DFT results

Cd5ZnSe3TeS2 (Pm, monoclinic) / PBEsol / bulk modulus: 54 GPa
La-Ir-Au-Al compound LaIrAuAl5 (Imm2, orthorhombic), (100) facet, 10.3 Å film / PBEsol / work function: 4.32 eV
B1 ZrN, Y-on-Zr substitution, 1 in 16 / HSE06 / density of states within about 0.4 eV of the Fermi level: 0.269 states/eV per atom
W3Mo2 (R-3m), (0001) surface, 13.6 Å film / MS-PBEl (remark: doubtful: it includes the strain energy of another functional's geometry) / surface energy: 3.71 J/m2
BaYCuNiO5 (P4mm), Ag substituting for Cu, 1 in 4 / PBEsol / density of states within about 0.4 eV of the Fermi level: 0.376 states/eV per atom / spin polarisation near the Fermi level: 9.11 % / net spin moment of the cell: 2.777 μB / largest spin moment on one atom: 0.571 μB
Tl2HfCl4Br2 (C2/m) / PBEsol / lattice constant a: 12.59 Å / lattice constant b: 6.967 Å / lattice constant c: 7.137 Å / density: 5.721 g/cm³ / mean distance to the nearest neighbour: 2.660 Å / β of the conventional cell: 124.5 °
chromium gallium selenide (CrGaSe3) (P-1, triclinic), Ge-on-Ga substitution, 1 in 6 / SCAN+rVV10 / net spin moment of the cell: 17 μB / largest spin moment on one atom: 3.064 μB
Zn2CdSSe2 (I-4m2, tetragonal) / r²SCAN+D4 / theoretical smallest direct gap: 1.648 eV
Mg-Pt-Cu-In compound MgPtCuIn (F-43m, cubic), (110) facet, 4.5 Å film / HSE06 / density of states within about 0.2 eV of the Fermi level: 0.431 states/eV per atom
magnesium cadmium zinc telluride (MgCdZn8Te10) (P1, triclinic), neutral Zn-on-Te antisite (site 8 of 10), 40-atom cell, from the pure elements / PBEsol (remark: doubtful) / defect formation energy: 3.23 eV
Al4CO4 (Cmc2_1, orthorhombic), Nb-on-Al substitution (site 3 of 3), 6.25% Nb / TM / net spin moment of the cell: 2.001 μB
rubidium potassium iridium hydride (RbK2IrH6) (Fm-3m, cubic), Sr-on-Rb substitution, 1 in 4 / HSE06 / theoretical gap between filled and empty levels: 0.000 eV